DFT results

compound & symmetry & method & remark & result \\
\hline
rhombohedral BaFeCoP$_2$O$_8$ & No. 146 & CHGNet 0.3.0 (machine-learned potential) & - & volume 13 Å³/atom \\
monoclinic C$_7$H$_6$P$_2$ & No. 4 & HSE06+D3 & - & electron effective mass 2.52 m_e \\
monoclinic potassium gold copper selenide K$_2$AuCuSe$_2$ & No. 12 & HSE & - & lattice constant a 15.01 Å; lattice constant b 4.911 Å; lattice constant c 5.282 Å; density 4.235 g/cm³; mean distance to the nearest neighbour 2.661 Å; β of the conventional cell 90.74 ° \\
tetragonal Pu-Rh-In compound Pu$_2$Rh$_2$In & No. 127 & PBEsol+D3(BJ) & - & magnetic moment 1.9 μB/atom \\
MgAl2SnO6 & R3 & SevenNet-l3i5 (machine-learned potential) & without LO-TO splitting & highest zone-center phonon 680 cm-1 \\
Sr2UMgO6 & Fm-3m & r²SCAN & - & elastic constant C44 59.94 GPa; Poisson's ratio (Hill average) 0.286; longitudinal speed of sound in a polycrystal 5.659 km/s; transverse speed of sound in a polycrystal 3.096 km/s; elastic Debye temperature 427.5 K \\
hexagonal strontium iron copper phosphide Sr$_2$FeCuP$_2$ & No. 187 & GGA-PBEsol & not the ground state & transverse speed of sound in a polycrystal 2.837 km/s; elastic Debye temperature 346.0 K \\
monoclinic C$_6$H$_8$N$_2$O$_4$S & No. 11 & LDA & - & calculated band gap 3.7 eV \\